compound & space group & case & theory & remark & result \\
\hline
trigonal SrInCdSb$_{2}$ & P3m1 & - & LAK & - & DOS within ~0.4 eV of E$_{F}$ 0.265 states/eV per atom \\
monoclinic ZrS$_{2}$ & P2$_{1}$/c & neutral copper in an interstitial position, 24-atom cell, S-rich & vdW-DF2 & doubtful: it includes the strain energy of another functional's geometry & defect formation enthalpy ΔH$_{f}$ 1.26 eV \\
In2Al3GaSe4S2 & - & sheet & r2SCAN & - & avg. NN distance r$_{NN}$ 2.418 Å; height difference Δz between the highest and lowest atoms 5.239 Å; unit-cell edge length a 3.788 Å; b 19.71 Å; Ga–neighbour distance averaged over the 4 closest atoms 2.464 Å; Al–neighbour distance averaged over the 4 closest atoms 2.448 Å \\
orthorhombic Cu$_{2}$InGaO$_{4}$ & Pmma & neutral missing oxygen atom (next to 1 Cu, 2 Ga and 1 In), 32-atom cell & PBEsol & - & calculated maximum gap around the Fermi energy 0.855 eV; calculated gap between the highest occupied and lowest unoccupied levels 0.855 eV \\
monoclinic Bi$_{2}$InSbS$_{2}$Te$_{4}$ & Pm & - & HSE06@PBE & - & calculated VBM–CBM gap 0.70 eV \\
Mg3SSeTe & Imm2 & (100) surface, 6.4 Å film & r2SCAN & doubtful: it includes the strain energy of another functional's geometry & specific surface energy 0.52 J m-2 \\
monoclinic HfTiO$_{4}$ & C2/m & neutral missing oxygen atom (site 1 of 4), 36-atom cell & PBE & - & mean outward displacement of first-shell atoms from the defect site 0.002 Å; displacement d$_{max}$ of the most displaced host atom 0.183 Å \\
rhombohedral MnS & R-3m & gallium dopant on a manganese site, 1 in 14 & PBEsol & - & net spin magnetic moment per cell 4.001 μ_B; max. atomic spin moment m$_{s}$ 4.036 μ_B \\